Calculated properties

| crystal | space group | case | theory | remark | DOS within ~0.2 eV of EF [states/eV per atom] |
|---|---|---|---|---|---|
| CoP | Pnma | (001) surface, 10.9 Å film | DFT (PBE) | - | 0.404 |
| rock-salt TaC | - | (110) face, t_film = 4.7 Å | DFT (r2SCAN) | doubtful: the k-mesh, or the interpolation on it, may be too coarse | 0.620 |
| CoCuSn2 | P-3m1 | (10-10) surface, 10.3 Å film | DFT (PBE) | - | 0.723 |
| orthorhombic LiBC5 | Amm2, No. 38 | - | DFT (r2SCAN) | - | 0.021 |